Simulation summary

Within r2SCAN, the Σ3 (111)[11̄0] symmetric tilt CSL boundary in CsCl-type RuAl with Al substituted by Mn (substituting on the most compressed Al site, one solute atom per 0.62 nm²) (remark: not checked against measurements) is found to have a segregation energy E_seg (zero: solute substituting in bulk RuAl, negative: bound) of 0.01 eV.